## amorphous Ga₂O₃, Ga atom (neighbours O at 1.79, 1.86, 1.90 and 1.91 Å; nearest metal Ga at 3.10 Å; 6.5 Å from the defect) at an O vacancy holding one H (charge 0; as H on metal; the missing O was bonded to 3 Ga; nearest metals Ga at 1.5 Å, Ga at 2.0 Å, Ga at 3.0 Å, Ga at 3.2 Å and Ga at 3.3 Å)
r²SCAN results
remark: a learned potential made the glass; this form is never the stable one in HSE06
s-orbital spin population in the atom's PAW sphere: 0.010 electrons
on-site p spin magnetisation within the PAW radius: 0.010 electrons
d-orbital spin population in the atom's PAW sphere: 0.001 electrons

## the transition state in the aqueous cleavage of the Si-Si bond of SiH(SiH3)2-SiH3 (a cluster model of silicon) by HF, 2 further explicit waters, etchant at 1 mol/L, direct path with no adduct; at this point: Si-F forms, Si-Si breaks and 3 H transfers
B3LYP-D4/C-PCM results
Si–Si_LG distance (LG: leaving group): 3.252 Å
imaginary frequency magnitude: 70 cm^-1
d(Si–F) of the forming bond: 1.681 Å
attack angle relative to the bond to the leaving group: 175 degrees

## Ir(111), with a quarter layer of O in fcc hollows (2×2), band of the bend of CH bonded to two C and Ru (mixed with the C-C stretch of CH bonded to two C and Ru; the 4th highest in wavenumber of 7 such; one mode per cell) at the reacting site after the step RuCp2 → C10H9Ru* + H* (RuCp2 dissociates at a C-H bond of a ring), 1.0 nm² cell
rev-vdW-DF2 results
remark: not checked against measurements; the product may have lower forms
infrared intensity per cell for polarization perpendicular to the surface: 0.1 km/mol

## Al₂O₃ (amorphous, 7.2 surface OH per nm²), C atom (in a molecule with no bond to the surface; bonded to H, 2 C and Pt; one of 4 alike) of intact adsorbed Pt(MeCp)Me3, surface coverage 0.90 nm⁻²
PBEsol ΔSCF on r²SCAN+rVV10 geometries results
remark: its lab check passed, but had no case like this; one small patch, and a learned potential made the glass; the surface is metastable, as it has a lower form
binding energy Eb of the carbon 1s level with respect to the vacuum level of the surface without adsorbates (calibrated to one measured line): 289.39 eV

## bare Ru(0001), O atom (bonded to P, and to Ru of the surface) of intact adsorbed BuPO3H2, coverage 0.63 per nm²
PBEsol ΔSCF on r²SCAN+rVV10 geometries results
remark: its lab check passed, but had no case like this
O 1s BE (vs. EF, one-point calibration to experiment): 531.43 eV

## gaseous MoCl(NMe2), name: chloro(dimethylamido)molybdenum
binary-encounter-Bethe (BEB) theory on G0W0 levels//ωB97X-D3(BJ) results
remark: not checked against measurements
Maxwellian-averaged ionization rate coefficient at an electron temperature of 2 eV: 9.7e-16 m³/s
Maxwellian-averaged ionization rate coefficient at an electron temperature of 3 eV: 6.1e-15 m³/s
Maxwellian-averaged ionization rate coefficient at an electron temperature of 5 eV: 3.3e-14 m³/s
Maxwellian-averaged ionization rate coefficient at an electron temperature of 10 eV: 1.5e-13 m³/s

## the gas-phase oxidative addition Rh(hfac)(CO) + H2O → RhH(hfac)(OH)(CO), hfac: hexafluoroacetylacetonate
ωB97X-D3(BJ) results
remark: a species has a lower, rearranged form
O···H separation in the product after cleavage of this bond: 2.61 Å
Mayer bond order of the broken O-H bond in the product: 0.02
distance between the newly bonded Rh and O atoms in the product: 1.92 Å
Rh-O Mayer BO (bond formed, product): 1.00
distance between the newly bonded Rh and H atoms in the product: 1.50 Å
Rh-H Mayer BO (bond formed, product): 0.97

## a-Nb₂O₅, reaction Nb-O + H2S → Nb-SH + H-O of one molecule with one Nb-O bond, for one 2.01 Å Nb–O bond chosen for its low-energy transition state, attacked Nb coordinated by 5 O, leaving O by 2 Nb, Nb–O–Nb angle 151°
transition-state theory on r²SCAN+rVV10 results
remark: not checked against measurements; a learned potential made the glass; other bonds change too; the search is unsure in glasses with a metal; the attacked bond doesn't fully break; no tunnelling or back reaction
base-10 logarithm of the unimolecular rate constant in s⁻¹ for reaction of the pre-reactive complex at 400 °C: 10.3
log₁₀ of the pseudo-first-order rate constant per bond in s⁻¹, in equilibrium with gas at 1 bar and 400 °C: 3.5
base-10 logarithm of the unimolecular rate constant in s⁻¹ for reaction of the pre-reactive complex at 900 °C: 11.4
log₁₀ of the pseudo-first-order rate constant per bond in s⁻¹, in equilibrium with gas at 1 bar and 900 °C: 4.1

## Se_N substitutional at a three-Ga-backed N dangling-bond site near a SiO₂/polar-face Al₀.₂₅Ga₀.₇₅N interface, depth 1.1 Å in the Al₀.₂₅Ga₀.₇₅N, N-polar (0001̄) face against SiO₂, interface 2
HSE06 results
remark: one site in one model; the defect moves or rebonds away from this site
net spin moment of the cell at charge +2: 0.00 μ_B
length of the shortest bond formed by the Se atom, with O, charge state +2: 1.758 Å
IAO charge of the Se atom, charge state +2: 0.56 e

## near-interface Zn_Hf in an a-HfO₂/a-InGaZnO₄ stack, layer: amorphous HfO₂, distance from interface 2: 0.5 Å, bonded atoms: 8 O
HSE06 results
remark: one site in one model; a metastable level; involves a charge at which the stack's own anions bond to each other; not converged with the cell's size; this method missed its lab check; includes rebonding
Franck–Condon (vertical) transition level from charge -1 to 0, above Ev of a-InGaZnO₄: 0.38 eV
relaxation energy after the vertical transition from charge -1 to 0: 1.52 eV
configuration coordinate displacement ΔQ for the 0/-1 transition: 11.9 amu^½ Å

## bare hexagonal La2O3(0001), etch step *OH + *OH → *O + H2O(g) (H2O forming from OH and a neighbouring OH; once the site has reacted with 2 HF), 1.20 nm² cell
r²SCAN+rVV10 results
remark: not checked against measurements; a higher saddle may lie on the way; other bonds change too; the initial surface may have a lower form; the saddle covers only a later part of the step; the saddle covers only part of the step
ΔE‡_rev (adsorbed products → TS): 0.27 eV

## metal-insulator-metal stack (amorphous HfO₂, TiN(111) electrodes, O excess of 5.2 atoms/nm²), model's 12 O atoms bonded to three Ti and two Hf in the amorphous HfO2 in a stack
PBEsol on r²SCAN geometries results
remark: atoms' shifts narrowly missed their lab check; one small model of the interface; the stack has a lower, rebuilt form; the shift's zero is unsure by a few tenths of an eV
average initial-state O 1s core-level shift relative to the mean line in amorphous HfO₂ 3 to 5.5 Å from the metal: 0.43 eV
lower end of the range of initial-state O 1s XPS shifts relative to the mean line 3 to 5.5 Å away from the metal in amorphous HfO₂: 0.01 eV
maximum initial-state O 1s core-level shift relative to the mean line in amorphous HfO₂ 3 to 5.5 Å from the metal: 0.73 eV